Simulation summary

a substrate-free ZrO2 film 6 cation layers thick, cut parallel to the (-111) plane of the monoclinic P21/c crystal (no adsorbates, 1 Zr → Nb and 1 O → N per 44 Å² cell, dopants at the outermost cation layer) was studied in r2SCAN on r2SCAN+rVV10 geometries (remark: not checked against measurements), where its ΔE_sol for host + monoclinic NbON → Nb-doped host + monoclinic ZrO2 equals 0.070 eV per Nb and its vacuum-level offset of the doped film minus that of the undoped film (dopant-side face relative to the opposite face) equals -0.15 eV.